Simulation summary

α-In2Se3-structured Ga2Se3 single layer, at -1% biaxial strain, uniform polarization reversal at fixed lattice, at the transition state | r2SCAN+rVV10 (remark: not checked against measurements) | min. Ga-Se bond length (Ga CN 4): 2.31 Å | longest Ga–Se contact around Ga in 4-fold coordination: 2.47 Å | min. Ga-Se bond length (Ga CN 6): 2.36 Å | longest Ga–Se contact around Ga in 6-fold coordination: 3.30 Å